Calculated properties

We ran r2SCAN meta-GGA on Sr₈VPt₃O₁₆ (I4̄) and found that its net moment is 0.0 μB/atom. We ran DFT (PBE) on Cs₂Au₂Br₅I (Fmm2) and found that its energy of formation is -1.0 eV/atom. We ran PBE0 on CTi₂O₆ (C222) and found that its computed band gap is 5.5 eV. When barium zirconium sulfide (P6₃/mmc) is calculated with DFT (PBE), the lowest optical phonon at the zone centre (negative if imaginary) is -56.08 cm⁻¹. We ran DFT (PBE) on Fe6Co5Ni (Cmmm) (+2% biaxial strain in the (100) plane, other dimensions held) and found that its net moment is 2.2 μB/atom. When Ba2ZrTiSe6 (Pmm2) is calculated with AM05 (remark: doubtful: the k-mesh, or the interpolation on it, may be too coarse), the density of states within about 0.2 eV of the Fermi level is 0.128 states/eV per atom. We ran Stillinger-Weber (force field) on CdHgSTe (P3m1) (biaxially strained by -1.5% in the (0001) plane, cell otherwise fixed) (remark: without LO-TO splitting) and found that its top optical phonon is 339 cm-1. When rock-salt magnesium oxide (at 4.5 GPa) is calculated with TPSS, the mean electron mass is 0.37 m_e.